Simulation summary

L12 MgAg3
functional: DFT (r2SCAN)
rms Fermi velocity: 13.67 10⁵ m/s
Drude plasma frequency for E ∥ a: 8.84 eV
unscreened plasma frequency along b: 8.84 eV
c-axis plasma frequency: 8.84 eV

Al1 W1 (P4/nmm)
functional: DFT (r2SCAN)
rms Fermi velocity: 5.59 10⁵ m/s
Drude plasma frequency for E ∥ a: 5.18 eV
unscreened plasma frequency along b: 5.18 eV
c-axis plasma frequency: 2.99 eV

Ge2 Sb2 Te3 (R-3m)
functional: DFT (r2SCAN)
rms Fermi velocity: 7.16 10⁵ m/s
Drude plasma frequency for E ∥ a: 5.50 eV
unscreened plasma frequency along b: 5.50 eV
c-axis plasma frequency: 5.58 eV

Mg3Cd3In (R3)
functional: DFT (r2SCAN)
rms Fermi velocity: 10.92 10⁵ m/s

C1 Lu2 N1 (R-3m)
functional: DFT (r2SCAN)
rms Fermi velocity: 5.05 10⁵ m/s
Drude plasma frequency for E ∥ a: 5.06 eV
unscreened plasma frequency along b: 5.06 eV
c-axis plasma frequency: 3.89 eV

PdAu3H (P4/nmm)
functional: DFT (r2SCAN)
rms Fermi velocity: 10.89 10⁵ m/s
Drude plasma frequency for E ∥ a: 7.14 eV
unscreened plasma frequency along b: 7.14 eV
c-axis plasma frequency: 6.79 eV

Al3Ge (Cmcm)
functional: DFT (r2SCAN)
rms Fermi velocity: 9.46 10⁵ m/s
Drude plasma frequency for E ∥ a: 8.21 eV
unscreened plasma frequency along b: 1.28 eV
c-axis plasma frequency: 7.42 eV

MgTaC2 (R-3m)
functional: DFT (r2SCAN)
rms Fermi velocity: 5.76 10⁵ m/s
Drude plasma frequency for E ∥ a: 5.82 eV
unscreened plasma frequency along b: 5.82 eV
c-axis plasma frequency: 3.51 eV